Calculated properties

At the HISS + transition-state theory with r2SCAN prefactors level, V_O in low-density a-InGaZnO$_4$ (5.24 g/cm³) (number of atoms: 168, sample index: 2) (remark: a learned potential made the glass; not checked against measurements) shows an activation energy of the defect's diffusivity (charge +2, 100 to 400 °C) of 1.57 eV and a log10 of the diffusivity's Arrhenius prefactor in cm²/s (charge +2, 100 to 400 °C) of -2.1.